DFT results

a single O adatom on Ni(100) / RPBE / shortest interatomic distance to Ni at the top of the lowest hopping barrier: 1.77 Å / z_TS − z_top(clean) for the lowest-barrier hop: 1.36 Å / q_Bader at the saddle point of the easiest hop: -0.82 e / Hirshfeld spin moment (absolute value) of the diffusing adatom at the top of the lowest hopping barrier: 0.28 Bohr magnetons